DFT results

[DFT-r2SCAN] MgO, cobalt atom occupying a magnesium lattice site, spin state with total moment 1 μB for defect charge +2 and 0 μB for defect charge +1 (remark: the spin is unsure; a lower electronic state was found; such values missed their lab check): emission width at 0 K (electron capture at charge +2) = 0.63 eV
[DD-RSH-CAM] cubic Sc2O3 (Ia-3), interstitial N: distance from the N atom to its nearest neighbour, O (charge +3) = 1.24 Å, distance from the N atom to its nearest neighbour, O (charge +2) = 1.32 Å, distance from the N atom to its nearest neighbour, O (charge 0) = 1.31 Å, distance from the N atom to its nearest neighbour, O (charge -1) = 1.43 Å
[r2SCAN+rVV10] MgSiO₃ with an amorphous structure, one Kr atom, solute at rest in its lowest-energy site in one amorphous cell, centred 2.3 Å from the nearest atom of the solute-free host, minimum solute–host separation r(Kr–O) = 2.71 Å (remark: a learned potential made the glass): Bader charge of Kr = -0.01 e, largest displacement of an atom of the glass = 0.53 Å, strain energy of the glass = 0.54 eV
[rev-vdW-DF2] SiH₃N(CH₃)₂* → SiH₂N(CH₃)₂* + H* on the Si-terminated NiSi₂(111) surface with 5.2 CH₂CHCH₂/nm² preadsorbed, in-plane cell area 1.15 nm² (remark: this method missed its lab check on clean surfaces' barriers; the layer has a lower arrangement that the search missed; the surface itself rearranges; the search may have missed a lower arrangement of the layer; the barrier may be too low, as DFT didn't follow the whole path): energy of the transition state relative to the gas-phase reactant = 1.49 eV
[r2SCAN+rVV10] one adsorbed B atom on an W(100) substrate (remark: the slab's magnetism may be an artefact): distance to the nearest W atom (at its lowest site) = 2.25 Å, height above the clean surface's outermost atom (at its lowest site) = 0.71 Å, Bader charge (at its lowest site) = -1.08 e, magnitude of its Hirshfeld spin moment (at its lowest site) = 0.00 μB
[ωB97M-V/SMD//B3LYP-D4] the aqueous cleavage of the Si-N bond of Si(OH)3-NHSiH3 (a cluster model of silicon nitride) by H3PO4, 6 further explicit waters, etchant at 1 mol/L, associative path (remark: this method missed its lab check; ωB97M-V's Si-N barriers are far below those from measured etch rates): gas-phase electronic part of the Gibbs energy barrier at 25 °C = -57.4 kJ/mol, continuum solvation part of the Gibbs energy barrier at 25 °C = 14.4 kJ/mol, zero-point part of the Gibbs energy barrier at 25 °C = 19.5 kJ/mol, thermal enthalpy part of the Gibbs energy barrier at 25 °C = -3.2 kJ/mol, entropic (-TΔS) part of the Gibbs energy barrier at 25 °C = 63.2 kJ/mol
[rev-vdW-DF2//r2SCAN+rVV10] ClF₃ adsorption on fluorinated bixbyite Y₂O₃(111), bridging F coverage 3.1 nm⁻², coverage 0.52 per nm², reacted: split into F2Cl (on Y) and F (on Y), 1 Cl-F bond opened (remark: not checked against measurements; other products may be lower): reactive adsorption energy from the gas (negative if exothermic) = -4.05 eV
[TASK] oxygen vacancy near the interface of (0001)-oriented GaN with Al₂SiO₅, 1.1 Å from interface 2 into the amorphous Al₂SiO₅, N-polar (000-1) GaN/Al₂SiO₅ interface, site with 2 Al + 1 Si neighbours (remark: one site in one model; a lower structure may be missing; the same calculation in HSE06 missed its lab check): effective correlation energy U (charge +1) = -1.51 eV
[ωB97M-V/SMD//B3LYP-D4] first intermediate in the aqueous cleavage of the Ge-N bond of GeF3-NH2 (a cluster model of the oxidised surface of a nitride of Ge) by H2O2 (keeping its O-O bond), 3 further explicit waters, etchant at 1 mol/L, associative path; at this point: adduct: Ge-N Wiberg bond order (bond to the leaving group) = 0.87, intrinsic atomic orbital charge on the central Ge = 1.84 e, intrinsic atomic orbital charge on the leaving N = -0.95 e, Ge-O Wiberg bond order (new bond) = 0.37
[r2SCAN+rVV10] β-Si₃N₄(10-10) slab terminated by 4.5 NH₂ and 4.5 NH per square nanometer of surface, surface N atom (bonded to 2 H and Si, and to Al of the adsorbate; donating 2 H bonds to N; 0.1 Å above the adsorbate-free surface's top heavy atom) beside intact adsorbed AlMe3, 0.76 nm⁻² coverage: bond length N-H = 1.03 Å, bond length N-Si = 1.78 Å, bond length N-Al (to the adsorbate) = 2.03 Å, shortest hydrogen-bond length from H to its acceptor (donated to N) = 1.97 Å
[rev-vdW-DF2] F/Ir(100) adlayer system with atomic F, in-plane cell area 1.19 nm²: work function (15.9 per nm²) = 8.02 eV, mean Bader charge per adsorbate (15.9 per nm²) = -0.48 e, work function (18.5 per nm²) = 8.17 eV, mean Bader charge per adsorbate (18.5 per nm²) = -0.47 e, work function (21.0 per nm²) = 8.24 eV, mean Bader charge per adsorbate (21.0 per nm²) = -0.45 e
[harmonic transition-state theory on rev-vdW-DF2] reaction Ru(acac)2(CO)₂* → Ru(CH₃C(O)CHC(CH₂)O)(acac)(CO)₂* + H* on Ru(10-15) precovered with 5.9 O per nm², 1.69 nm² cell, acac: acetylacetonate (remark: this method missed its lab check on clean surfaces' barriers; the layer rearranges into a higher form than its reference, and a lower one may exist; the search may have missed a lower arrangement of the layer; may be too fast, as any rise to the separated fragments isn't counted): log10 of the forward rate constant in s⁻¹ (200 °C) = 3.9, log10 of the forward rate constant in s⁻¹ (300 °C) = 5.5, log10 of the forward rate constant in s⁻¹ (400 °C) = 6.6, log10 of the reaction probability per collision from the gas (300 °C, if the layer doesn't block it) = -0.1
[r2SCAN+rVV10] Ca-Hf co-doped wurtzite AlN with 8.33% Ca and 8.33% Hf on the cation sites, (0001) film, in-plane biaxial strain -3%, a single quasi-random Al₄₀Ca₄Hf₄N₄₈ configuration, best (lowest) unconstrained path found for reversing P in 48 f.u.: volume per cation site (at the transition state) = 21.94 Å³, c/a ratio (at the transition state) = 1.690, calculated band gap (at the transition state) = 2.50 eV
[r2SCAN+rVV10 on r2SCAN geometries] HfO₂(-111) (monoclinic), bare then modified, O ⟶ 2 Br at 0.8 nm⁻², recoil ejection of HfBr2 from the surface, HfBr₂ incl. shared ligands, outward surface-normal kick, 5 Hf-O, 3 Br-Hf surface bonds, Hf 1.98 Å below the top atom, 1.31 nm² cell, 0 K (remark: not checked against measurements): frozen-atom removal energy (to take neutral HfBr2 far away with every atom frozen) = 20.12 eV
[HISS] O interstitial (O_i) near the interface, m-HfO₂(001) on a-SiO₂, 0.3 Å into the monoclinic HfO2 from interface 2, bonded to 2 Si at charge +2, bonded to 2 Si at charge -2, Fermi level at the VBM of monoclinic HfO2, against O2 molecules (remark: one site in one model; the defect moves or rebonds away from this site; its depth differs with its charge; not checked against measurements): formation energy (charge +1) = -1.12 eV
[HSE06 on r2SCAN geometries] Si (Fd-3m, no. 227), (111) cleavage with As replacing Si atoms at the fracture plane, Γ_As = 7.8 nm⁻² (1 per primitive 2D cell), cell charge q = 0, cleaved between atomic planes spaced by 2.36 Å (remark: not checked against measurements; the guests' form in the crystal is probably only metastable): change in the relaxed work of separation per As atom (its segregation energy from the crystal to the new surface, negative if it embrittles) = -2.18 eV, relative change in the relaxed work of separation (from the pure crystal's) = -85.1 %, relaxed work of separation (both faces together) = 0.476 J/m²